Calculated properties

ordered FrCs0.5Rb0.5PtH2 (space group Amm2)
functional: HSE06 hybrid DFT
ω_max(Γ) of the simulation cell: 1964 cm⁻¹
mixing energy relative to Fr3CsPt2H4 and CsRb3Pt2H4 in the Amm2 structure: 4.289 meV atom⁻¹